First-principles data

HfTaNb [I4mm, No. 107] was studied in DFT (LDA), where its density of states within about 0.2 eV of the Fermi level equals 1.419 states/eV per atom, its mean Fermi velocity equals 3.632 10⁵ m/s, its Drude plasma energy (mean over directions) equals 6.059 eV, its Drude plasma energy (in the basal plane) equals 6.555 eV, its Drude plasma energy (along c) equals 4.921 eV and its resistivity times mean free path, ρλ (mean over directions) equals 6.090 10⁻¹⁶ Ω m². GaZn5 [P-3m1, No. 164] was studied in DFT-HSE06, where its density of states within about 0.2 eV of the Fermi level equals 0.248 states/eV per atom. Pd3Te2 [R32] was studied in LDA (VWN), where its density of states within about 0.2 eV of the Fermi level equals 0.341 states/eV per atom. Cu2Al [Fm-3m] was studied in vdW-DF3-opt2, where its density of states within about 0.2 eV of the Fermi level equals 0.387 states/eV per atom and its mean Fermi velocity equals 11.10 10⁵ m/s. Within DFT-r2SCAN, OsPd5 [Cmmm, No. 65] is found to have a density of states within about 0.2 eV of the Fermi level of 1.129 states/eV per atom. Within optB88-vdW, Zr4In3 [P6/mmm] is found to have a density of states within about 0.2 eV of the Fermi level of 0.417 states/eV per atom. Within N12, As2O2Se [I4/mmm] is found to have a density of states within about 0.2 eV of the Fermi level of 0.056 states/eV per atom. WPd3 [I4/mmm, No. 139] (lattice parameters set to NbPd3 values) was studied in r2SCAN+SOC, where its density of states within about 0.2 eV of the Fermi level equals 0.643 states/eV per atom and its mean Fermi velocity equals 3.835 10⁵ m/s. Within DFT-HSE06, Ni3In2Au [P6/mmm] is found to have a density of states within about 0.2 eV of the Fermi level of 0.490 states/eV per atom. TiNb2VN4 [Pmm2] was studied in DFT-HSE06, where its density of states within about 0.2 eV of the Fermi level equals 0.327 states/eV per atom. Within vdW-DF-cx, BaSrPtZn [R3m, No. 160] is found to have a density of states within about 0.2 eV of the Fermi level of 0.682 states/eV per atom. Within r2SCAN+rVV10, Ti3Te4 [R-3m] is found to have a density of states within about 0.2 eV of the Fermi level of 0.678 states/eV per atom, a spin polarisation near the Fermi level of 84.35 % and a largest spin moment on one atom of 1.552 μB. Within r2SCAN-L, Y2ZnSi [Amm2, No. 38] (lattice parameters set to Y2ZnAl values) is found to have a density of states within about 0.2 eV of the Fermi level of 1.091 states/eV per atom and a mean Fermi velocity of 2.510 10⁵ m/s. Si3C [Pmn21, No. 31] was studied in DFT-PBEsol, where its density of states within about 0.2 eV of the Fermi level equals 0.159 states/eV per atom. Within OFR2, Ba2Zn3S5 [Cmmm, No. 65] is found to have a density of states within about 0.2 eV of the Fermi level of 0.154 states/eV per atom. FeZnSn2O6 [R3] was studied in TASK (remark: doubtful: the cell's symmetry or starting geometry may have kept it from a lower structure), where its density of states within about 0.2 eV of the Fermi level equals 0.456 states/eV per atom and its spin polarisation near the Fermi level equals -94.78 %.